Computed values

GGA-PBE gives La2GeMoN4 (space group P-6m2) a ΔE_f of -0.3 eV atom⁻¹.
optB88-vdW gives ReNbS2Se2 (space group R3m) a ΔE_f of -0.7 eV atom⁻¹.